Computed values

Crystal; Symmetry; Case; Theory; Surface energy per unit area [J m⁻²]
RuGa2KO6 (001) surface; #63; -; r2SCAN+rVV10; 0.43
Ca3Zn2Ta2SiO12; I41/acd; (100) surface; DFT (r2SCAN); 1.39
Pt2Ta (131) surface; #63; -; DFT (r2SCAN); 2.36
IrReHf2 (211) surface; #225; -; DFT (r2SCAN); 2.97